Computed values

Crystal	Symmetry	experiment	Functional	Remark	Enthalpy of formation [eV/atom]
SmCd	Pm-3m	-	SevenNet-l3i5 (machine-learned potential)	-	-0.34
MoSeTe	P6<sub>3</sub>mc	-	rev-vdW-DF2	-	-0.45
W2GeSi3	Amm2	-	PET-MAD-S 1.6 (machine-learned potential)	-	-0.18
LiFeN	P6<sub>3</sub>mc	-	GGA-PBE	doubtful: it includes the strain energy of another functional's geometry	-0.23
ordered Ge<sub>0.5</sub>Si<sub>0.5</sub>O<sub>2</sub>	I4<sub>1</sub>md	-	MACE-MPA-0 (machine-learned potential)	-	-2.27
Mn<sub>3</sub>Pt	P6<sub>3</sub>/mmc	-	GGA-PBE	doubtful: it includes the strain energy of another functional's geometry	-0.12
TaW2N3	P-6m2	-	r2SCAN+SOC	doubtful: it includes the strain energy of another functional's geometry	-0.51
sulvanite-type copper tantalum sulfide	-	-	GGA-PBE	-	-0.63
HgZn<sub>2</sub>S<sub>2</sub>Se	Imm2	-	PET-OMAD-S (machine-learned potential)	-	-0.57
TaNb2CN2	Immm	-	GGA-PBE	doubtful: it includes the strain energy of another functional's geometry	-0.92
Pd3PtGe2Si2	Pm	-	GGA-PBEsol	-	-0.58
WMo<sub>6</sub>C<sub>7</sub>	P-6m2	-	DFT-LDA	doubtful: it includes the strain energy of another functional's geometry	-0.23
Bi<sub>8</sub>O<sub>8</sub>TeSe<sub>3</sub>	C2/m	-	GGA-PBEsol	-	-1.00
ordered NbWS<sub>2.5</sub>Se<sub>1.5</sub>	Pm	-	GGA-PBE	doubtful: it includes the strain energy of another functional's geometry	-0.83
nickel arsenide	Cmc2<sub>1</sub>	NiAs (P63/mmc): formation enthalpy -73.3 kJ/mol (298.15 K)	DFT-LDA	doubtful: it includes the strain energy of another functional's geometry	-0.30
ordered In<sub>0.6</sub>Ga<sub>0.4</sub>As	Imm2	-	GGA-PBEsol	-	-0.23
ZrTa<sub>2</sub>C<sub>3</sub>	Immm	-	SevenNet-l3i5 (machine-learned potential)	-	-0.74
rhombohedral Ni2AuAlSb2	R3m	-	DFT-LDA	doubtful: it includes the strain energy of another functional's geometry	-0.17
HfTa2C3	I4/mmm	-	GGA-PBEsol	-	-0.79
Nb<sub>4</sub>N<sub>5</sub>	I4/m	-	RPBE	doubtful: it includes the strain energy of another functional's geometry	-0.90
Ga<sub>5</sub>Al<sub>3</sub>N<sub>3</sub>SbAs<sub>4</sub>	P3m1	-	GGA-PBE	doubtful: it includes the strain energy of another functional's geometry	-0.17
ordered CaZr<sub>0.5</sub>Ti<sub>0.5</sub>O<sub>3</sub>	I4/m	-	MACE-MPA-0 (machine-learned potential)	-	-3.30
W<sub>2</sub>MoSi<sub>6</sub>	C222	-	rSCAN	doubtful: it includes the strain energy of another functional's geometry	-0.30
Sn<sub>2</sub>BiSb<sub>3</sub>Te<sub>8</sub>	Pm	-	r²SCAN	-	-0.06